Computed values

- gaseous RuI(CO)4, name: tetracarbonyliodoruthenium: ωB97X-D3(BJ) Ru-I distance 2.648 Å, shortest Ru-C distance (center to ligand) 1.911 Å, longest Ru-C distance (center to ligand) 1.962 Å, smallest C-Ru-C angle 93 degrees, largest C-Ru-C angle 167 degrees, smallest C-Ru-I angle 85 degrees
- monoclinic ZrO2 (space group P21/c), C on O's site next to a vacancy of O, charge -1, spin 1/2, on the O site with 4 Zr at a mean 2.21 Å and the O site with 3 Zr at a mean 2.09 Å, about C1 symmetry, nucleus: Zr with 5 O at 2.07 to 2.32 Å and 1 C at 2.10 Å, 3.47 Å from the atom with the most spin: r2SCAN on HSE06 geometries (remark: hardly checked against measurements for such a metal; much of the isotropic part may be the PAW potential's error; the isotropic part is numerically unsure by about 3 MHz; the orbital term is left out, and may be large; the isotropic part lacks core polarization; in a test radical the isotropic part was over 25% off the all-electron value) isotropic ⁹¹Zr hyperfine coupling a -6.87 MHz
- interstitial H near the interface of HfO2 on In-terminated InP(001), 0.1 Å into the amorphous HfO2 from interface 2, the lower cation-terminated (001) face of InP against HfO2, bonded to 1 O at charge +1, bonded to 1 O at charge -1: DFT-HSE06 (remark: one site in one model; one charge is only metastable; includes a wider rearrangement of the stack; the H stays a proton, with its electrons on the stack's own atoms; this method missed its lab check; includes rebonding) mass-weighted displacement ΔQ between the charge states (+1/-1) 25.9 amu^½ Å
- an isolated pair of neutral Ni and Hf atoms, lowest electronic state found, classical scattering by the repulsive part of the potential, by centre-of-mass energy: scalar-relativistic LDA (remark: not checked against measurements) momentum-transfer cross section (at 100 eV) 3.88 Å², momentum-transfer cross section (at 300 eV) 2.59 Å², momentum-transfer cross section (at 1000 eV) 1.54 Å², momentum-transfer cross section (at 3000 eV) 0.865 Å²
- electron-impact cracking of TaCl2I gas to TaCl2⁺ + I + 2e⁻: B2GP-PLYP-D3(BJ)//ωB97X-D3(BJ) (remark: not checked against measurements; includes a large, rough spin-orbit shift; a ground state's spin is unsure) thermochemical threshold energy at 0 K 11.14 eV
- bare Si(100), with buckled dimers (p(2×2)), F atom (bonded to Si of the surface) of reacted HF (split into F (on Si) and H (on Si)), coverage 0.85 per nm²: r2SCAN ΔSCF on r2SCAN+rVV10 geometries (remark: not checked against measurements; other products may be lower) core-level F 1s binding-energy shift (relative to F bonded to H in gaseous HF) -3.67 eV, initial-state part of the F 1s shift (relative to F bonded to H in gaseous HF) 0.29 eV, final-state (screening) part of the F 1s shift (relative to F bonded to H in gaseous HF) -3.96 eV
- phosphosilicate glass with one P to eight Si (modelled as Si32P4O74), reaction P-O + HCl → P-Cl + H-O of one molecule with one P-O bond, at one 1.6 Å bond picked for a low transition state, with the attacked P bonded to 4 O, and the leaving O to 2 P at an angle of 133° to the bond, at the transition state: r2SCAN+rVV10 (remark: the glass is a bond-switching model; other bonds change too; the highest of 2 saddles; a higher saddle may lie on the way) distance from the attacked P to the leaving O 2.37 Å, distance from the attacked P to the molecule's Cl 1.97 Å, distance from the molecule's Cl to the transferred H 3.16 Å, distance from the leaving O to the transferred H 1.55 Å
- polar orthorhombic (Pca21) Hf0.25Zr0.75O2 with Ce on 6.25% of the cation sites, stress-free, one quasi-random Zr23Hf7Ce2O64 cell: DFT-HSE06 (remark: not checked against measurements) lattice constant a 5.282 Å, lattice constant b 5.077 Å, lattice constant c 5.104 Å
- amorphous In-Ga-Zn oxide (In:Ga:Zn = 2:1:2), In atom (bonded to 5 O; 3.26 Å from the defect) at an O vacancy (charge +2; the missing O was bonded to 3 In; nearest metals In at 2.5 Å, In at 2.5 Å, In at 2.5 Å, In at 3.3 Å and Zn at 3.4 Å): LAK on r2SCAN geometries (remark: such values missed their lab check, which had only other elements; a learned potential made the glass; includes a lasting rearrangement of the glass) quadrupole coupling C_Q of ¹¹⁵In 251 MHz
- isolated neutral S–Se atom pair, zero of energy at infinitely separated atoms, lowest electronic state obtained: scalar-relativistic r2SCAN (remark: not checked against measurements) interaction energy (0.2 Å apart) 10195.8 eV, interaction energy (0.25 Å apart) 6287.3 eV, interaction energy (0.3 Å apart) 4070.4 eV, interaction energy (0.35 Å apart) 2771.6 eV, interaction energy (0.4 Å apart) 1975.6 eV, interaction energy (0.45 Å apart) 1459.4 eV
- amorphous In-Ga-Zn-O (In:Ga:Zn = 2:1:1), Zn atom (bonded to 4 O; 3.05 Å from the defect) (the higher in coupling of 2 such) at an O vacancy holding two H (charge 0; as two H on metals; the missing O was bonded to 2 Ga and 1 Zn; nearest metals Ga at 1.9 Å, Zn at 1.9 Å, Ga at 2.2 Å, Ga at 2.8 Å and In at 3.6 Å): HSE06 on r2SCAN geometries (remark: such values missed their lab check; a learned potential made the glass; includes a lasting rearrangement of the glass) quadrupole coupling C_Q of ⁶⁷Zn 22.7 MHz
- amorphous InGaZnO4 surface at a coverage of 6.9 OH per nm², F atom (bonded to Ga of the surface; accepting an H bond from O) of reacted F2 (split into F (on Ga and Zn) and F (on Ga)), adsorbed at a surface density of 0.86 × 10¹⁴ per cm²: r2SCAN ΔSCF on r2SCAN+rVV10 geometries (remark: not checked against measurements; one small patch, and a learned potential made the glass; the surface is metastable, as it has a lower form; other products may be lower) core-level F 1s binding-energy shift (relative to F bonded to F in gaseous F2) -7.89 eV, initial-state part of the F 1s shift (relative to F bonded to F in gaseous F2) -5.34 eV, final-state (screening) part of the F 1s shift (relative to F bonded to F in gaseous F2) -2.55 eV
- CHNC(CH3)NC(ads) → CNC(CH3)NC(ads) + H(ads) on the Ru(10-15) surface: harmonic transition-state theory on RPBE//rev-vdW-DF2 log10 of the forward rate constant in s⁻¹ (200 °C) 12.5, log10 of the forward rate constant in s⁻¹ (300 °C) 12.8, log10 of the forward rate constant in s⁻¹ (400 °C) 13.0, log10 of the backward rate constant in s⁻¹ (300 °C, per site at unit coverages) 6.2
- isolated neutral Na–Te atom pair, lowest electronic state found, unrestricted calculation: scalar-relativistic r2SCAN expectation value of S² (1.3 Å apart) 0.76, expectation value of S² (1.4 Å apart) 0.76, expectation value of S² (1.5 Å apart) 0.76, expectation value of S² (1.6 Å apart) 0.76, expectation value of S² (1.8 Å apart) 0.76, expectation value of S² (2 Å apart) 0.76
- h-BN-like Ga0.75Sc0.25N with 8.33% Al substitution on the cation sublattice, layers constrained to be planar, unstressed, disorder represented by a single Ga32Sc12Al4N48 quasirandom cell: r2SCAN+rVV10 effective coordination number of Ga 4.0, mean bond length of Ga 1.987 Å, effective coordination number of Al 4.2, mean bond length of Al 1.955 Å, effective coordination number of Sc 4.7, mean bond length of Sc 2.119 Å
- a-Al2O3 with a surface OH coverage of 7.2 per nm², reaction [C4H10O3P]* + Mo(PhEt)2 → [C4H10O3P]Mo(PhEt)* + PhEt (Mo(PhEt)2 = bis(ethylbenzene)molybdenum) at a full inhibitor layer of butylphosphonic acid (bound by BuPO3H2 + OH* → PC4H10O3* + H2O; 5.4 per nm²), 1.11 nm² slab cell, gas phase at 10 Pa: transition-state theory on optB88-vdW//r2SCAN+rVV10 (remark: not checked against measurements; crowded by its periodic images; from a constrained structure, not a true saddle; one patch of a glass that a learned potential made; the constraint may raise the top; the reference layer relaxed to a lower form; the separated products may be too high; the slab has a lower form; with estimated vibrations) log10 of the net rate per site in s⁻¹, ignoring competing reactions (150 °C) -37.0, log10 of the net rate per site in s⁻¹, ignoring competing reactions (250 °C) -30.4, log10 of the net rate per site in s⁻¹, ignoring competing reactions (350 °C) -25.9
- wurtzite zinc(II) oxide (space group P63mc), Si_Zn defect, charge +2, C3v symmetry, local vibrational mode: the 2nd highest of 3, mainly a stretch of O-Si: PBEsol at r2SCAN's lattice (remark: its lab check passed, but had no case like this) harmonic wavenumber 796 cm-1
- near-interface oxygen vacancy in a-Al2O3/a-In3GaZn2O8, 0.4 Å into the amorphous Al2O3 from interface 1, total charge +2, reaction: H in the O vacancy + H on a nearby anion → the vacancy + H2: r2SCAN + transition-state theory with a kT/h prefactor (remark: one path at one site in one model; may include a change elsewhere in the stack; not checked against measurements) log10 of the zero-point-corrected forward rate per second (at 125 °C) 2.5, log10 of the zero-point-corrected forward rate per second (at 400 °C) 7.0, log10 of the zero-point-corrected reverse rate per second (at 125 °C) -3.5, log10 of the zero-point-corrected reverse rate per second (at 400 °C) 3.5
- zinc-blende gallium(III) arsenide (space group F-43m), N_As defect, neutral charge state: PBEsol (partly with r2SCAN force constants) + T-matrix and Boltzmann transport (remark: the same calculation in r2SCAN missed its lab check) threshold defect concentration (lowering the lattice thermal conductivity at 300 K by 10%) 3e+19 cm⁻³, threshold defect concentration (lowering the lattice thermal conductivity at 300 K by 50%) 5.4e+20 cm⁻³
- splitting of chemisorbed W(CH2) into a tungsten adatom and adsorbed CH2 on W(110): r2SCAN+rVV10//rev-vdW-DF2 (remark: this method puts whole depositions too far uphill) reaction energy (each species adsorbed separately) -0.41 eV
- bare Co(0001), C atom (in C4H4S; bonded to H and 2 C, and to Co of the surface; C-C 1.41 to 1.45 Å, C-surface Co 2.06 Å) of reacted thiophene (rearranged), coverage 1.19 per nm²: r2SCAN ΔSCF on r2SCAN+rVV10 geometries (remark: its lab check passed, but had no case like this; other products may be lower) core-level C 1s binding energy (from the Fermi level, calibrated to one measured line) 284.10 eV
- copper (Cu) (space group Fm-3m), Ru diffusion by exchange with a vacancy, substitutional on the Cu site, paired with V_Cu: optB86b-vdW on r2SCAN geometries magnetic moment of Ru (at the transition state) 0.0 μB
- bare Mo(110) surface, C atom (in C4H10Al; bonded to 3 H and C; 3.9 Å above the adsorbate-free surface's top heavy atom) of reacted AlEt3 (split into C4H10Al (on Mo) and C2H5 (on Mo)), adsorbed at a surface density of 0.89 × 10¹⁴ per cm²: r2SCAN+rVV10 (remark: other products may be lower) shortest bond length C-H 1.09 Å, longest bond length C-H 1.10 Å, bond length C-C 1.53 Å
- aqueous In-N bond-breaking reaction between HCl and the [In(OH)3-NH2]⁻ cluster model of InN in caustic solution, with 3 extra waters treated explicitly, 1 mol L⁻¹ preassembled etchant, metal first coordinates the incoming group: ωB97M-V/SMD//B3LYP-D4 (remark: this method missed its lab check; includes the metal's uptake of water; the metal may hold too few waters) electronic energy of the reactant complex relative to the separated reactants -196.0 kJ/mol, electronic energy of the first transition state relative to the separated reactants (In-Cl forms) -177.1 kJ/mol, electronic energy of the intermediate relative to the separated reactants (with the bond whole and a new group other than water on the metal) -209.4 kJ/mol, electronic energy of the second transition state relative to the separated reactants (In-N breaks) -167.8 kJ/mol, electronic energy of the product complex relative to the separated reactants -183.0 kJ/mol